the reaction Ta(NH)Br* → TaBr* + NH* on N-terminated ε-TaN(10-11); rev-vdW-DF2 (remark: this method missed its lab check; the saddle has no imaginary mode on a rigid slab); activation energy (E$_{a}$) relative to the adsorbed reactant state: 0.79 eV
cyclo[CH(SiI$_{3}$)CHCHCHCH]* → C5H5* + SiI$_{3}$* on the Si-terminated IrSi(011) surface (b < a < c); RPBE//rev-vdW-DF2; activation energy (E$_{a}$) relative to the adsorbed reactant state: 1.18 eV; E$_{TS}$ relative to the gas-phase reactant: 0.69 eV
the reaction CH2NH* → CHNH* + H* on Si-terminated Mo3Si(110); optB88-vdW//rev-vdW-DF2 (remark: the same calculation in rev-vdW-DF2 missed its lab check); activation energy (E$_{a}$) relative to the adsorbed reactant state: 0.86 eV; E$_{TS}$ relative to the gas-phase reactant: -0.79 eV
the reaction cyclo[CH(SiI)CHCHCHCH]* → cyclo[CH(Si)CHCHCHCH]* + I* on Si-terminated MnP-type RhSi(011) (axes b < a < c); rev-vdW-DF2 (remark: this method missed its lab check; the saddle has no imaginary mode on a rigid slab); activation energy (E$_{a}$) relative to the adsorbed reactant state: 0.46 eV
reaction Ru(CH2CHCHCH2)(PhEt)* → Ru(CH2CHCHCH2)* + PhEt* on Ru(0001), PhEt: ethylbenzene; r2SCAN+rVV10//rev-vdW-DF2 (remark: the same calculation in rev-vdW-DF2 missed its lab check); activation energy (E$_{a}$) relative to the adsorbed reactant state: 0.10 eV; E$_{TS}$ relative to the gas-phase reactant: -3.81 eV
bond-breaking step that turns adsorbed SiCl$_{2}$ into adsorbed SiCl plus chlorine adatom on Co/Si-terminated CoSi(100); RPBE//rev-vdW-DF2 (remark: the saddle has no imaginary mode on a rigid slab); activation energy (E$_{a}$) relative to the adsorbed reactant state: 0.19 eV; E$_{TS}$ relative to the gas-phase reactant: -1.36 eV
elementary step *Al(CH$_{3}$CH(CH$_{2}$)CH$_{3}$)(CH$_{3}$O) → *Al(CH$_{3}$CH(CH$_{2}$)CH$_{3}$) + *CH$_{3}$O on Al$_{3}$Ta(110) (Al termination); r2SCAN+rVV10//rev-vdW-DF2 (remark: the same calculation in rev-vdW-DF2 missed its lab check); activation energy (E$_{a}$) relative to the adsorbed reactant state: 0.89 eV
CNH* dissociation to CN* + H* at the (111) surface of rhodium; r2SCAN+rVV10//rev-vdW-DF2 (remark: the same calculation in rev-vdW-DF2 missed its lab check; the slab's lower magnetic state isn't used); activation energy (E$_{a}$) relative to the adsorbed reactant state: 1.02 eV
reaction Ti(CH3NCH2)(N(CH3)2)3* → Ti(N(CH3)2)3* + CH3NCH2* on Si-terminated C54-TiSi2(111); r2SCAN+rVV10//rev-vdW-DF2 (remark: the same calculation in rev-vdW-DF2 missed its lab check; the surface itself rearranges); activation energy (E$_{a}$) relative to the adsorbed reactant state: 1.05 eV
the reaction Mo(CH2CHCH2)(CO)2* → Mo(CH2CHCH2)(CO)* + CO* on Mo(321); rev-vdW-DF2 (remark: this method missed its lab check; the saddle has no imaginary mode on a rigid slab); activation energy (E$_{a}$) relative to the adsorbed reactant state: 0.52 eV
CH$_{2}$N(ads) → CH$_{2}$(ads) + N(ads) on Al-terminated RuAl(100); RPBE//rev-vdW-DF2; activation energy (E$_{a}$) relative to the adsorbed reactant state: 1.91 eV
the reaction Mo(NH2)Cl3* → Mo(HCl)(NH)Cl2* on Mo/N-terminated β-Mo2N(001); rev-vdW-DF2 (remark: this method missed its lab check); activation energy (E$_{a}$) relative to the adsorbed reactant state: 2.80 eV
bond-breaking step that turns adsorbed HCO into adsorbed CH plus oxygen adatom on Ni/Si-terminated NiSi(111); RPBE//rev-vdW-DF2; activation energy (E$_{a}$) relative to the adsorbed reactant state: 0.75 eV
the reaction CH3OH* → CH2OH* + H* on Al/Sc-terminated Al3Sc(111); optB88-vdW//rev-vdW-DF2 (remark: the same calculation in rev-vdW-DF2 missed its lab check); activation energy (E$_{a}$) relative to the adsorbed reactant state: 1.53 eV; E$_{TS}$ relative to the gas-phase reactant: 0.60 eV
SiCl$_{2}$CH$_{3}$(a) → CH$_{3}$(a) + SiCl$_{2}$(a) at the Si-terminated WSi$_{2}$(112) surface, tetragonal polymorph; RPBE//rev-vdW-DF2 (remark: only an estimate, as no saddle converged); activation energy (E$_{a}$) relative to the adsorbed reactant state: 1.34 eV
CH$_{3}$CH(C)NC(CH$_{3}$)NCH(CH)CH$_{3}$* → CH$_{3}$CH(C)NC(CH$_{3}$)N* + CH$_{3}$CHCH* on Co(0001); r2SCAN+rVV10//rev-vdW-DF2 (remark: the same calculation in rev-vdW-DF2 missed its lab check; its magnetic state may differ from rev-vdW-DF2's); activation energy (E$_{a}$) relative to the adsorbed reactant state: 0.69 eV